Task: estimate the DFT (r2SCAN) result for LaNiCuIn5 in Imm2.
Answer: G-modulus 34.6 GPa, modulus of elasticity 90.0 GPa, negative ratio of transverse to axial strain 0.30, density ρ 7.94 g/cc, bulk modulus (K) 74.5 GPa and elastic anisotropy (universal index) 0.19